Within r²SCAN+U shifted to the HSE06 gap, O7P2V (Fdd2) is found to have a long-wavelength index of refraction of 1.67, an optical permittivity ε_opt of 2.77, a refractive index n (λ = 589 nm) of 1.68, a long-wavelength birefringence of 0.151, a birefringence Δn at 589 nm of 0.162 and an Abbe no. of 52.
Within DFT (r2SCAN), Au4Ca3Ga7 (C2/m) is found to have a modulus of rigidity (G) of 28.6 GPa, a Young's modulus (Y) of 76.4 GPa, a Poisson ratio of 0.33, a density ρ of 8.47 g/cm3, a modulus of hydrostatic compression of 76.7 GPa and an elastic anisotropy (universal index) of 0.94.
Rb2ZrCl8 (C2/m) was studied in r²SCAN+rVV10 shifted to the HSE06 gap, where its long-wavelength index of refraction equals 1.75, its optical permittivity ε_opt equals 3.06, its refractive index n (λ = 589 nm) equals 1.80, its long-wavelength birefringence equals 0.278, its birefringence Δn at 589 nm equals 0.330 and its Abbe no. equals 21.
Within DFT (r2SCAN), In4Sr (Cmcm) is found to have a V/N of 28.4 Å^3/atom.